First-principles data

Neutral Mo on the S site (site 2 of 4) in Nb$_2$WMoS$_8$ (niobium tungsten molybdenum sulfide) (space group Pmm2) (24-atom cell) was studied in rev-vdW-DF2, where its electronic density of states near the Fermi level (within about 0.4 eV) equals 0.460 states/eV per atom.
A neutral O interstitial in iron (space group I4/mmm) (32-atom cell) was studied in PBE, where its electronic density of states near the Fermi level (within about 0.4 eV) equals 1.261 states/eV per atom, its spin polarization near the Fermi level equals 3.93 %, its total magnetization of the cell equals 4.121 μ_B and its highest spin magnetic moment among all atomic sites equals 1.720 μ_B.
Neutral Ni on the Si site in fluorite-type nickel disilicide (24-atom cell) was studied in RPBE, where its electronic density of states near the Fermi level (within about 0.4 eV) equals 0.334 states/eV per atom.
Within r2SCAN, a Li atom occupying a Mg lattice site in Mg-Cu-Sn compound MgCuSn (space group F$\bar{4}$3m) (1 in 8) is found to have an electronic density of states near the Fermi level (within about 0.4 eV) of 0.337 states/eV per atom.
Within LDA, La2NiSi3 (space group P-6m2) is found to have an electronic density of states near the Fermi level (within about 0.4 eV) of 0.706 states/eV per atom.
Within r2SCAN+SOC, the Cu-Sn compound Cu$_3$Sn (space group P6$_3$/mmc) is found to have an electronic density of states near the Fermi level (within about 0.4 eV) of 0.249 states/eV per atom.
Within AM05, neutral Ge on the Si site (site 2 of 2) in Pd$_6$GeSi$_2$ (space group P3) (27-atom cell) is found to have an electronic density of states near the Fermi level (within about 0.4 eV) of 0.226 states/eV per atom.
Within PBE, neutral Al on the Y site in Y-Ni-Ga-Al compound Y$_2$Ni$_8$GaAl (space group Cmmm) (36-atom cell) is found to have an electronic density of states near the Fermi level (within about 0.4 eV) of 0.689 states/eV per atom.
Within PBE, a Zn atom occupying an In lattice site (next to 3 As and 1 Sb) in CuPt-ordered In$_2$AsSb (space group R3m) (1 in 14) (remark: doubtful) is found to have an electronic density of states near the Fermi level (within about 0.4 eV) of 0.141 states/eV per atom.
Within PBEsol, As substituting for P (site 2 of 3) in TaNbMo4P6 (space group Cm) (1 in 12) is found to have an electronic density of states near the Fermi level (within about 0.4 eV) of 0.430 states/eV per atom.
Within r2SCAN, a neutral B vacancy defect (next to 2 B, 3 Co, 2 Fe and 2 Ni) in FeCo$_2$NiB$_4$ (iron cobalt nickel boride) (space group Amm2) (24-atom cell) (remark: doubtful) is found to have an electronic density of states near the Fermi level (within about 0.4 eV) of 0.473 states/eV per atom, a spin polarization near the Fermi level of -20.22 %, a total magnetization of the cell of 4.265 μ_B and a highest spin magnetic moment among all atomic sites of 1.623 μ_B.
Within GFN1-xTB (tight binding), TiMo2NbS8 (space group P3m1) is found to have an electronic density of states near the Fermi level (within about 0.4 eV) of 0.440 states/eV per atom.
Within r2SCAN, ThAu (space group Cmcm) is found to have an electronic density of states near the Fermi level (within about 0.4 eV) of 0.951 states/eV per atom.
An O atom occupying a C lattice site (site 1 of 2) in Ta$_6$C$_2$N (space group P312) (1 in 6) was studied in PBEsol, where its electronic density of states near the Fermi level (within about 0.4 eV) equals 0.327 states/eV per atom.
Ti$_6$InAlC$_2$ (titanium indium aluminum carbide) (space group P4/mmm) was studied in PBEsol, where its electronic density of states near the Fermi level (within about 0.4 eV) equals 0.665 states/eV per atom.
Within rSCAN, C15 CaAl$_2$ is found to have an electronic density of states near the Fermi level (within about 0.4 eV) of 0.480 states/eV per atom.